Simulation summary

r2SCAN on HSE06 geometries gives an oxygen–titanium divacancy (Vac_{O}–Vac_{Ti}) in anatase (TiO2) (charge -1, spin 1/2, about Cs symmetry, nucleus: Ti with 6 O at 1.80 to 2.18 Å, 1.98 Å from the atom with the most spin, mean of 2 alike) (remark: this charge is never the stable one) a CQ(⁴⁷Ti) of -15.3 MHz and a spin density integrated over the atom's Voronoi cell of -0.029 electrons. DD-PBE0 on HSE06 geometries gives Ti on Hf's site in HfZrO4 (Pc) (polar orthorhombic phase, Hf and Zr in alternate (001) planes, charge -2, spin 1, about C1 symmetry, nucleus: Ti with 7 O at 2.15 to 2.41 Å, part of the defect and with the most spin) (remark: not checked against measurements) a CQ(⁴⁷Ti) of -24.5 MHz. HSE gives a Ti dopant on a Hf site in m-HfO2 (charge -1, spin 1/2, about C1 symmetry, nucleus: Ti with 7 O at 2.03 to 2.32 Å, part of the defect and with the most spin) (remark: not checked against measurements) a CQ(⁴⁷Ti) of 63.7 MHz and a η_EFG of 0.71. DD-PBE0 on HSE06 geometries predicts that Ti on Ga's site next to a vacancy of Ga in beta-Ga2O3 (C2/m) (charge 0, spin 1, on the Ga site with 4 O at a mean 1.84 Å and the Ga site with 4 O at a mean 1.84 Å, about C2h symmetry, nucleus: Ti with 6 O at 1.96 to 1.97 Å, part of the defect, 3.71 Å from the atom with the most spin) (remark: not checked against measurements; the sign means little, as η is near 1) has a CQ(⁴⁷Ti) of -19.8 MHz. r2SCAN on HSE06 geometries gives Ti in an interstitial position in β-Si3N4 (charge 0, spin 1, about Ci symmetry, nucleus: Ti with 6 N at 2.44 to 2.46 Å and 6 Si at 2.71 to 2.81 Å, part of the defect and with the most spin) (remark: not checked against measurements; this charge is never the stable one) a CQ(⁴⁷Ti) of 27.5 MHz.